Calculated properties

- quartz-type germania, H interstitial complexed with the H interstitial (Hᵢ–Hᵢ), charge +1, spin 1/2, about C1 symmetry, nucleus: H with 1 O at 0.98 Å, part of the defect, 2.81 Å from the atom with the most spin: PBEsol on HSE06 geometries (remark: this charge is never the stable one) A_iso(¹H) 24.3 MHz, ¹H anisotropic hyperfine constant b (A∥ = a + 2b) 5.79 MHz, spin density integrated over the atom's Voronoi cell 0.020 electrons
- beta-silicon carbide, H interstitial complexed with a vacant Si site (Hᵢ–Va_Si), lowest formation energy configuration for each q: DD-r2SCAN (remark: the spin is unsure; not checked against measurements) acceptor ionization energy (0/−) 1.75 eV, dε(0/-1)/dP, referenced to the VBM -6 meV/GPa, d[EC − ε(0/-1)]/dP 4 meV/GPa
- single Ag adatom on the Rh(100) surface: r2SCAN+rVV10 (remark: this method missed its lab check on barriers; the program warned about an electronic state) minimum activation energy for surface diffusion by hopping 0.480 eV
- Mo(110), with half a layer of O in threefold hollows (2×1), surface Mo atom (bonded to O and 10 Mo, and to C of the adsorbate; 1.1 Å below the adsorbate-free surface's top heavy atom) beside intact adsorbed CF2, coverage 0.89 per nm²: r2SCAN on r2SCAN+rVV10 geometries ground-state partial charge on Mo from Bader analysis 0.64 e, Bader atomic charge q(Mo) in the core-hole final state, hole charge counted 0.18 e
- amorphous indium-gallium oxide (1:5 In:Ga), metal with a share of the trapped electrons at an O vacancy holding one H (charge -1; with two electrons trapped on metals): LAK on r2SCAN geometries (remark: such values missed their lab check; a learned potential made the glass; some sites may ionize in a larger cell; some sites aren't minima in HSE06; some sites include a lasting rearrangement of the glass; most sites are probably less stable than at charge +1) mean absolute ⁷¹Ga quadrupolar coupling constant C_Q over 42 sites where that atom is Ga 23.1 MHz, minimum magnitude of C_Q(⁷¹Ga) over 42 such Ga sites 6.3 MHz, maximum absolute ⁷¹Ga quadrupolar coupling constant C_Q among 42 sites where that atom is Ga 43.0 MHz, std. dev. (1σ) of abs(C_Q) for ⁷¹Ga over 42 sites where the atom is Ga 6.6 MHz, mean magnitude of the ⁷¹Ga quadrupole coupling constant C_Q over the 25 sites bonded to 3 O 24.4 MHz, site-averaged size of the nuclear quadrupole coupling constant C_Q of ⁷¹Ga over 9 sites with 3 O and 1 H neighbors 22.6 MHz
- 2H-WS2 [P63/mmc], interstitial Mn, with the pure elements as reservoirs: HSE06 (remark: a lower state may be missing; a hybrid suits this metal reservoir poorly; not checked against measurements) formation energy (charge 0, Fermi level at VBM) 2.20 eV
- solid Bi(C5H9O)3 (C5H9O has SMILES CC(C)=CC[O-]), molecules joined by long bonds, space group P21/c, 4 formula units per primitive cell: rev-vdW-DF2 (remark: this method missed its lab check on differences between like compounds; the crystal's bond lengths may be wrong, to judge by measurements; this functional's sublimation energies depend on the pseudopotentials) ΔE_sub (static, no vibrations) 186.4 kJ mol⁻¹, sublimation enthalpy at 298 K, estimated as the static lattice energy magnitude minus 2RT 181.4 kJ mol⁻¹, energy required to separate the crystal into isolated molecules frozen at their crystal geometry 308.2 kJ mol⁻¹, monomer relaxation energy E(optimized) − E(crystal geometry) -121.8 kJ mol⁻¹
- fluorinated wurtzite ZnO(10-10), with 11.9 F per nm², ligand transfer F* + ZrCl4 → Cl* + ZrFCl3, which hands Cl to a top Zn atom (originally bonded to 4 F and 1 O), 1.34 nm² cell: r2SCAN+rVV10 (remark: the surface is metastable, as it has a lower form) Bader charge of the reacting F at the TS -0.75 e, Bader charge of the reacting Zr at the TS 2.55 e, Bader charge of the reacting Cl at the TS -0.60 e
- GaSb (F-43m) at a substitutional Y doping level of 5.5×10²⁰ cm⁻³ (Ga-site dopant fraction x = 3.12%), q = 0 dopants in a periodic supercell, undoped-host r2SCAN+rVV10 lattice parameters, 3m site symmetry, scalar-relativistic: r2SCAN (remark: not checked against measurements; another form is close in energy, and other methods may prefer it) ΔEV on doping (host-core aligned) 0.070 eV, retained spectral weight at the valence band maximum (VBM) 90 %, Y contribution to the valence band maximum 1.8 %, host-core-aligned shift of the conduction band minimum (CBM) with doping 0.062 eV, fraction of spectral weight preserved at the conduction band edge 85 %, Y character at the bottom of the conduction band 0.5 %
- AlI on Al/Rh-terminated RhAl(110) with 8.9 preadsorbed O atoms/nm², cell cross-section 1.01 nm^2: rev-vdW-DF2 (remark: the surface itself rearranges; may include a further rebuilding of the surface) shortest adsorbate-surface Al-Al bond length 2.77 Å, shortest interfacial Al–Rh bond, adsorbate Al to surface Rh 3.03 Å, Al–I bond distance in the adsorbate 2.48 Å
- otherwise clean Si(001)-2×1, band of the wag of SiH2 bonded to two Ge (one mode per cell) at the reacting site before the step SiH2* → SiH* + H* (bridging neighbouring atoms of two dimers in one row (Ge and Ge)), 2.4 nm² cell: PBEsol band position (harmonic approximation) 599 cm^-1
- BCl(OCH₃)₂ + CH₃OH → B(OCH₃)₃ + HCl (gas-phase protonolysis): PBE0-D3(BJ)//ωB97X-D3(BJ) enthalpy change from reactants to products at 298 K -39.1 kJ mol⁻¹
- the reaction Al(C2H5)3* → Al(C2H5)2* + C2H5* on Al-terminated γ-TiAl(110) precovered with 6.6 C2H5 per nm², 1.37 nm² cell: harmonic transition-state theory on optB88-vdW//rev-vdW-DF2 (remark: the same calculation in rev-vdW-DF2 missed its lab check on clean surfaces' barriers; the surface itself rearranges; an adsorbed state may be short-lived; the barrier may be too high, as the path starts above the reactants' lowest state; the saddle has no imaginary mode on a rigid slab; the layer rearranges into a higher form than its reference, and a lower one may exist; may include a further rebuilding of the surface; may be too fast, as any rise to the separated fragments isn't counted) decadic logarithm of the forward rate coefficient in s⁻¹ at 200 °C -27.4, decadic logarithm of the forward rate coefficient in s⁻¹ at 300 °C -21.1, decadic logarithm of the forward rate coefficient in s⁻¹ at 400 °C -16.6
- tetragonal (P42/nmc) Hf0.5Zr0.5O2 with Ca on 6.25% of the cation sites and compensating vacancies on 3.12% of the O sites, clamped to the polar phase's (001) plane at 0% biaxial strain, in its own lowest orientation, one quasi-random Hf15Zr15Ca2O62 cell: r2SCAN+rVV10 (remark: this method missed its lab check; the tetragonal cell is distorted, and is tetragonal only on average) relative energy with respect to the ferroelectric Pca2_1 film -5.1 meV per formula unit
- gas-phase ion-pair formation e⁻ + Co(NMe2) → Co⁻ + NMe2⁺ (rearranged) + e⁻: B2GP-PLYP-D3(BJ)//ωB97X-D3(BJ) (remark: not checked against measurements; a ground state's spin is unsure) thermodynamic energy threshold E_thr at 0 K 6.70 eV
- ruthenium metal [P6₃/mmc, #194], randomly distributed Ga_Ru substitutional defects, c = 3.1/100 per lattice site: r2SCAN on PBEsol geometries Fermi-level DOS per atom 0.78 states/(eV atom)
- one Cl atom on free-standing graphene with a divacancy whose 4 rim atoms are replaced by O: HSE06-D3(BJ) on r2SCAN+rVV10 geometries (remark: r2SCAN+rVV10 missed the one such barrier measured; bonds of the sheet break open; partly strain, at r2SCAN+rVV10's lattice constant) transition-state energy for permeation relative to the free atom 1.13 eV, energy of the penetration transition state referenced to ½ Cl₂ 2.45 eV, energy at the transition state for passing through, with respect to adsorption on the pristine sheet 1.81 eV
- CoCp2 adsorbed on Ge(100)-(2×1), with one OH and one H on each dimer, and every OH on the same side of the row, not dissociated, surface concentration 0.78E14 cm-2: HSE06-D3//r2SCAN+rVV10 (remark: not checked against measurements; the gap nearly closes, so it's sensitive to the cell and method) E_ads (negative for stable adsorption) -0.62 eV
- corundum (aluminum oxide), Os at the Al position (OsAl), charge 0, spin 1/2, about C3 symmetry, nucleus: Al with 6 O at 1.85 to 1.99 Å, 3.55 Å from the atom with the most spin, mean of 3 alike: DD-PBE0 on HSE06 geometries ²⁷Al nuclear quadrupole coupling constant (NQCC) -3.64 MHz, spin density integrated over the atom's Voronoi cell 0.001 electrons
- HfO2 [Pca21], N on O's site, on the O site with 4 Hf neighbours at a mean 2.18 Å, net spin 0 μB at charge +5 and 1 μB at charge +4, in a metastable form at charge +5: r2SCAN (remark: it has rearranged away from the named sites; one charge is never the lowest (negative U); an unsure charge correction; one charge would lose its carrier to a band; a lower structure may be missing; such values missed their lab check) energy of the effective phonon mode at charge +5, 1D configuration coordinate for the +5/+4 transition 24 meV, Franck–Condon shift dFC in charge state +4, from the geometry of charge state +5 1.14 eV, Huang-Rhys parameter for charge state +4, from the relaxed geometry of charge state +5 33, energy of the effective phonon mode at charge +4, 1D configuration coordinate for the +5/+4 transition 29 meV, PL band width W(0 K) for electron capture by the +5 state 0.54 eV
- amorphous gallium-zinc oxide (1:1 Ga:Zn), mean spectrum of 8 random O atoms, non-defective cell, melt-quench realization 4, spectrum broadened by 1 eV, photon energies calibrated using the experimental ZnO peak: r2SCAN with half a core hole (remark: not checked against measurements; a learned potential made the glass) oxygen K-edge photoabsorption cross section at peak 1 of 2 1.01 Mb, σ_abs at O K-edge peak 2 of 2 0.96 Mb
- gallium antimonide, Ar interstitial (Arᵢ): DD-RSH-CAM (remark: a lower state may be missing; this method missed its lab check) sole stable charge state 0.00 e
- gas-phase addition of SiH₄ to copper mono(acetylacetonate) producing CuH(SiH₃)(acac), acac: acetylacetonate: ωB97X-D3(BJ) (remark: a species has a lower, rearranged form; a species is a high-lying triplet, not what would really form) q(Cu) (Hirshfeld, product) 0.48 e
- clean TiN(100) surface, ordered monolayer of the alkyne C12H5F17 (R-C≡CH → RCC* + ½ H2, R = 1H,1H,2H,2H-perfluorodecyl), coverage 3.74 molecules nm⁻², 2 per surface cell: rev-vdW-DF2 (remark: not checked against measurements) per-molecule reaction energy ΔEr (from the uncoated surface and gaseous reactant, ΔEr < 0 favorable) -0.94 eV, area-normalized reaction energy with respect to the uncoated substrate and the vapor (negative values favorable) -3.5 eV/nm², Φ_bare 3.18 eV